Calculated properties

ωB97M-V//ωB97X-D3(BJ) gives the gas-phase dissociation In(allyl)Me2⁻ (rearranged) → InMe2 + allyl⁻ (remark: not checked against measurements) a dissociation energy at 0 K of 2.07 eV.

ωB97M-V//ωB97X-D3(BJ) predicts that gas-phase bond cleavage in TeOF3⁻ yielding TeOF2 + F⁻ (remark: not checked against measurements) has a dissociation energy at 0 K of 3.26 eV.

ωB97M-V//ωB97X-D3(BJ) gives the gas-phase dissociation Cu(OH)2⁻ → Cu(OH) + OH⁻ (remark: not checked against measurements; the double hybrid and the other functionals disagree) a dissociation energy at 0 K of 3.76 eV.

ωB97M-V//ωB97X-D3(BJ) gives the gas-phase dissociation AlCl(SMe)⁺ → AlCl⁺ + SMe (remark: not checked against measurements) a dissociation energy at 0 K of 3.75 eV.

ωB97M-V//ωB97X-D3(BJ) gives the dissociation of ZrCl3⁻ into ZrCl2⁻ and Cl in the gas phase (remark: not checked against measurements; a ground state's spin is unsure) a dissociation energy at 0 K of 5.13 eV.

ωB97M-V//ωB97X-D3(BJ) predicts that the gas-phase dissociation RuF(CO)3⁻ → Ru(CO)3 + F⁻ (remark: not checked against measurements; unsure, as CCSD(T) disagrees) has a dissociation energy at 0 K of 3.44 eV.

ωB97M-V//ωB97X-D3(BJ) gives the reaction FeCl2(CO)4⁺(g) → FeCl(CO)4(g) + Cl⁺(g) (remark: not checked against measurements; far from the other functionals; the double hybrid and the other functionals disagree) a dissociation energy at 0 K of 6.79 eV.

ωB97M-V//ωB97X-D3(BJ) gives the gas-phase dissociation GeCl3(OH)⁻ → GeCl2(OH) + Cl⁻ (remark: not checked against measurements) a dissociation energy at 0 K of 1.96 eV.

ωB97M-V//ωB97X-D3(BJ) predicts that the dissociation of CoOF⁻ into CoF⁻ and O in the gas phase (remark: not checked against measurements; unsure, as CCSD(T) disagrees) has a dissociation energy at 0 K of 5.48 eV.

ωB97M-V//ωB97X-D3(BJ) predicts that the gas-phase dissociation PMe2(NCO)⁻ (in loosely held pieces) → PMe2 + NCO⁻ (remark: not checked against measurements; the ion is at best metastable; a dipole-bound anion wouldn't show in this basis) has a dissociation energy at 0 K of 0.41 eV.

ωB97M-V//ωB97X-D3(BJ) predicts that the gas-phase dissociation Se(OH)(OMe)⁻ → Se(OMe)⁻ + OH (remark: not checked against measurements) has a dissociation energy at 0 K of 1.73 eV.

ωB97M-V//ωB97X-D3(BJ) gives the gas-phase dissociation POBr3⁺ → POBr2⁺ + Br (remark: not checked against measurements) a dissociation energy at 0 K of 0.80 eV.